Task: estimate the rev-vdW-DF2//r²SCAN+rVV10 result for the reaction CH3* → CH3(g) (desorption of a radical) at a surface In atom on otherwise clean InAs(110) (a neighbouring As bears nothing, 1.57 nm² cell) (remark: not checked against measurements).
Answer: E_des 1.13 eV